First-principles data

polar orthorhombic Pca21 phase of HfO₂ in which yttrium replaces 6.25% of the cations, filling consecutive cation planes normal to c one at a time, and 1.56% of the oxygen atoms are removed for charge balance, Hf₃₀Y₂O₆₃ simulation cell under stress-free conditions, homogeneous 180° switching through the Pbcm structure with oxygen crossing the metal-atom planes by r2SCAN meta-GGA (remark: the same calculation in r2SCAN+rVV10 missed its lab check; real films switch at far lower fields) → Ec,int from the path's maximum slope, forward direction 17.5 MV/cm, Ec,int from the path's maximum slope, backward direction 17.5 MV/cm